According to HSE06+D3, B32AsN31 (Imm2) has a formation energy of -1.22 eV/atom.
At the r²SCAN level, Rb2MnAs2 (Ibam, orthorhombic) shows a formation energy of -0.52 eV/atom.